formula, space group, system, theory, remark, result
Cu₂SnS₂Se, #8, -, DFT-LDA, -, computed electronic gap between occupied and empty levels 0.000 eV
ilmenite-type ZnGeO₃, -, "Pt on the Zn site, sublattice concentration 1/8", DFT (PBEsol), -, computed electronic gap between occupied and empty levels 0.000 eV
ordered NbAs₀.₂₅P₀.₇₅, #25, -, DFT (r2SCAN), -, computed electronic gap between occupied and empty levels 0.000 eV
wolframite-type InVO₄, -, "Zr on the In site, sublattice concentration 1/4", hybrid DFT (HSE06), -, computed electronic gap between occupied and empty levels 1.695 eV; net spin magnetisation per cell 1 μ_B; largest local spin magnetic moment μ_spin 0.829 μ_B
InGaAsSb, #24, "neutral Sb self-interstitial, 32-atom simulation cell", TASK, -, computed electronic gap between occupied and empty levels 0.000 eV
Ca₄ZnSn₂, #166, "As on the Sn site, sublattice concentration 1/8", hybrid DFT (HSE06), "doubtful: the moment doesn't fit the electron count, so bands are partly filled on this k-mesh", computed electronic gap between occupied and empty levels 0.000 eV; net spin magnetisation per cell 1.173 μ_B; largest local spin magnetic moment μ_spin 0.017 μ_B
Na2TeO3, P21/c, "N substituting for O (site 3 of 3), 1 in 24", r2SCAN0, -, computed electronic gap between occupied and empty levels 3.312 eV; net spin magnetisation per cell 1 μ_B; largest local spin magnetic moment μ_spin 0.698 μ_B
Mg₆Ti₁₁BiO₃₀, #1, -, DFT (r2SCAN), -, computed electronic gap between occupied and empty levels 0.432 eV
Tl₂InBiBr₆, #146, "neutral H interstitial, 30-atom simulation cell", hybrid DFT (HSE06), -, computed electronic gap between occupied and empty levels 0.880 eV; net spin magnetisation per cell 1 μ_B; largest local spin magnetic moment μ_spin 0.081 μ_B
stannite Cu₂CdSnSe₄, -, "Si on the Sn site, 12.5% Si doping", DFT (PBEsol), -, computed electronic gap between occupied and empty levels 0.000 eV
ScGa₃Al₂N₆, #115, "Zn on the Ga site (site 1 of 2), sublattice concentration 1/12", HSEsol, -, computed electronic gap between occupied and empty levels 0.000 eV; largest local spin magnetic moment μ_spin 0.205 μ_B
ordered Hf₀.₇₅Zr₀.₂₅O₂, #6, "P on the O site (site 2 of 8), sublattice concentration 1/16", DD-RSH-CAM, -, computed electronic gap between occupied and empty levels 2.095 eV; net spin magnetisation per cell 1 μ_B; largest local spin magnetic moment μ_spin 0.449 μ_B
Cd3Hg3S5Te, P3m1, -, TASK, -, computed electronic gap between occupied and empty levels 0.018 eV
ZrTi₂SnS₈, #10, "neutral S-site vacancy (site 3 of 4), 24-atom simulation cell", r2SCAN+D3(BJ)-ATM, -, computed electronic gap between occupied and empty levels 0.000 eV
Cu2MnSiSe4, I-42m, "B substituting for Si, 1 in 4", DFT (PBEsol), -, computed electronic gap between occupied and empty levels 0.000 eV
BeV₂O₆, #5, "N on the O site (site 3 of 3), 4.17% N doping", DFT (PBEsol), -, computed electronic gap between occupied and empty levels 0.740 eV